Simulation summary

r²SCAN predicts that an O atom (bonded to 1 In and 3 Zn; 3.09 Å from the defect) at an O vacancy holding two H (charge 0; as two H on metals; the missing O was bonded to 3 Zn; nearest metals Zn at 1.6 Å, Zn at 2.1 Å, Zn at 2.3 Å, Zn at 3.1 Å and In at 3.7 Å) in amorphous InGaZnO4 (cooled at 270 K/ps) (remark: such values missed their lab check; a learned potential made the glass) has a ¹⁷O quadrupole coupling C_Q (eQV_zz/h) of -1.23 MHz and a η$_{Q}$ of 0.75.